When AgCeCsS₃ in Cmcm is calculated with r²SCAN+rVV10, the electron mass (along a) is 35 m_e.